Computed values

Formula & Case & Theory & Remark & Fermi contact term of the ¹¹⁹Sn hyperfine interaction [MHz] & Axial component b of the tin-119 hyperfine tensor (A∥ = A$_{iso}$ + 2b) [MHz] \\
\hline
tetragonal rutile tin(IV) oxide & nitrogen–nitrogen complex (NO–NO), charge 0, spin 1, about C2h symmetry, nucleus: Sn with 5 O at 2.04 to 2.08 Å and 1 N at 2.11 Å, 2.11 Å from the atom with the most spin, mean of 4 alike & DD-PBE0 on HSE06 geometries & the isotropic part lacks core polarization & 173 & 4.91 \\